Calculated properties

clean (110) surface of tungsten, reaction [C6H6N]* + HfCl4 → Cl* + [C6H6N]HfCl3* at a full inhibitor layer of aniline (bound by aniline → C6H6N* + ½ H2; 2.7 per nm²), supercell area of 1.48 nm²
functional: r2SCAN+rVV10
remark: not checked against measurements; from a constrained structure, not a true saddle
transition-state level, with the zero of energy at the separated reactants: -0.84 eV